amorphous InGaZnO₄, Zn atom (bonded to 4 O; 3.73 Å from the defect) at an O vacancy holding one H (charge -1; as H on metal; the missing O was bonded to 2 Ga and 2 Zn; nearest metals Zn at 2.0 Å, Ga at 2.0 Å, Zn at 2.0 Å, Ga at 2.4 Å and Zn at 3.3 Å) by DFT (r2SCAN) (remark: such values missed their lab check; a learned potential made the glass; metals trap two of the electrons, and in HSE06 such forms are almost never as stable as charge +1) -> ⁶⁷Zn quadrupolar coupling constant C_Q -17.9 MHz, quadrupolar asymmetry parameter ηQ 0.65